Simulation summary

[r2SCAN+rVV10 and r2SCAN] BiSrLi (space group Pnma, #62): strongest infrared line = 100 cm-1, strongest infrared line's intensity = 125 km/mol, total infrared intensity = 633 km/mol, highest polar longitudinal frequency = 331 cm-1
[r2SCAN+rVV10 and r2SCAN] In2Sr3P4 (space group Pnnm, #58): strongest infrared line = 244 cm-1, strongest infrared line's intensity = 1000 km/mol, total infrared intensity = 4349 km/mol, highest polar longitudinal frequency = 332 cm-1
[r2SCAN+U+rVV10 and HSE06] CoO2 (space group C2/m, #12): strongest infrared line = 593 cm-1, strongest infrared line's intensity = 1189 km/mol, total infrared intensity = 2204 km/mol, highest polar longitudinal frequency = 736 cm-1
[r2SCAN+rVV10 and r2SCAN] B1 RbI: strongest infrared line = 82 cm-1, strongest infrared line's intensity = 72.8 km/mol, total infrared intensity = 72.8 km/mol, highest polar longitudinal frequency = 107 cm-1; vs measured: zone-centre LO phonon 103 cm⁻¹ (infrared reflectivity oscillator fit)
[r2SCAN+rVV10 and r2SCAN] MoW2Te6 (space group P3m1, #156): strongest infrared line = 238 cm-1, strongest infrared line's intensity = 272 km/mol, total infrared intensity = 536 km/mol, highest polar longitudinal frequency = 293 cm-1
[r2SCAN and HSE06] AuP2O6 (space group C2/c, #15): strongest infrared line = 1038 cm-1, strongest infrared line's intensity = 2319 km/mol, total infrared intensity = 7740 km/mol, highest polar longitudinal frequency = 1310 cm-1
[DFT-r2SCAN] GaCa3N3 (space group P6_3/m, #176): strongest infrared line = 386 cm-1, strongest infrared line's intensity = 2627 km/mol, total infrared intensity = 6280 km/mol, highest polar longitudinal frequency = 672 cm-1
[DFT-r2SCAN] SrB12H12 (space group P31c, #159): strongest infrared line = 2558 cm-1, strongest infrared line's intensity = 1287 km/mol, total infrared intensity = 4389 km/mol, highest polar longitudinal frequency = 2610 cm-1